cubic Sc2ZnAl (Fm-3m) was studied in HSE06, where its average DOS within approximately ±0.2 eV of the Fermi level equals 0.422 states/eV per atom and its average Fermi velocity equals 5.027 10⁵ m/s.
tetragonal ZrAlSe (P4/nmm) was studied in LDA, where its average DOS within approximately ±0.2 eV of the Fermi level equals 0.493 states/eV per atom.
Within SG4, NbMoB2 (Pmc21) is found to have an average DOS within approximately ±0.2 eV of the Fermi level of 0.414 states/eV per atom.
orthorhombic NbAu (Cmme) was studied in PBEsol, where its average DOS within approximately ±0.2 eV of the Fermi level equals 0.607 states/eV per atom, its average Fermi velocity equals 5.323 10⁵ m/s, its Hill-averaged shear modulus G_H equals 36.85 GPa, its E_Hill equals 103.7 GPa, its isotropically averaged Drude plasma energy equals 6.297 eV and its direction-averaged ρλ equals 8.654 10⁻¹⁶ Ω m².